Q: What does HSE06+D3(BJ) give for ordered W0.75Mo0.25S1.25Se0.75 (P3m1) ([11-20] axis strained uniaxially by -0.8%) (remark: without LO-TO splitting)?
A: The highest phonon wavenumber at q = 0 (without LO–TO splitting) is 499 1/cm.

Task: estimate the HSE result for cubic perovskite BaSiO3 (Pm-3m).
Answer: mean atomic volume 10.8 Å3/atom

Task: estimate the r²SCAN result for Sc2MoAl3 (R-3m).
Answer: phonon-induced electrical resistivity parallel to the basal plane at room temperature 38.80 μΩ·cm, phonon-limited electrical resistivity ρc at room temperature 41.80 μΩ·cm, e-ph coupling constant 0.438 and electron mean free path (EMFP) at room temperature 3.949 nm

Q: What does HSEsol give for Y2AuAg (Amm2)?
A: The lowest optical-branch frequency at the BZ center (negative for an imaginary mode) is 82.92 1/cm.

Task: estimate the r2SCAN+SOC result for CuInSnTe3Se (P1) (remark: doubtful: it includes the strain energy of another functional's geometry).
Answer: formation energy from the elements -0.33 eV per atom

Task: estimate the MEAM (force field) result for C15 TiCo2 (Fd-3m) (under biaxial strain of +3% in the (110) plane, other dimensions fixed) (remark: without LO-TO splitting).
Answer: highest phonon wavenumber at q = 0 (without LO–TO splitting) 359 1/cm

Task: estimate the HSE result for TiCu (Pmma) (remark: doubtful: it relaxed to a cell whose proportions differ from the given one's by over 8%; without LO-TO splitting).
Answer: highest phonon wavenumber at q = 0 (without LO–TO splitting) 238 1/cm

Task: estimate the AM05 result for Zr2RhGe (P21/m).
Answer: electronic density of states near the Fermi level (within about 0.2 eV) 0.852 states/eV per atom

Task: estimate the r²SCAN result for KSbTe2 (R-3m).
Answer: calculated Eg (direct) 1.426 eV

Task: estimate the rVV10 result for ordered GaSn0.5Si0.5Se (R3m).
Answer: mean atomic volume 27.0 Å3/atom

Task: estimate the HSE result for MnAu2 (I4/mmm) (cell parameters taken from TiAu2) (remark: without LO-TO splitting).
Answer: highest phonon wavenumber at q = 0 (without LO–TO splitting) 178 1/cm

Task: estimate the r²SCAN result for Cu2ZnSnS2Te2 (Fmm2) (at 8 GPa).
Answer: lowest optical-branch frequency at the BZ center (negative for an imaginary mode) 35.07 1/cm